First-principles data

amorphous InGaZnO4 cooled from the melt at 270 K/ps, In atom (bonded to 5 O; 3.38 Å from the defect) at interstitial H (charge +1; as a hydroxyl; nearest metals In at 2.5 Å, Zn at 2.5 Å, Zn at 2.7 Å, Zn at 2.7 Å and In at 2.7 Å) by LAK on r2SCAN geometries (remark: such values missed their lab check, which had only other elements; a learned potential made the glass) -> ¹¹⁵In quadrupolar coupling constant C_Q 368 MHz
amorphous In-Ga-Zn oxide (In:Ga:Zn = 2:1:1), In atom (bonded to 6 O; to 5 O without the defect; 3.94 Å from the defect) at an O vacancy (charge +2; the missing O was bonded to 1 In, 1 Ga and 2 Zn; nearest metals Zn at 1.9 Å, In at 2.4 Å, Zn at 2.8 Å, Ga at 2.8 Å and Ga at 3.6 Å) by HSE06 on r2SCAN geometries (remark: such values missed their lab check, which had only other elements; a learned potential made the glass; includes a lasting rearrangement of the glass; the sign means little, as η is near 1) -> ¹¹⁵In quadrupolar coupling constant C_Q 235 MHz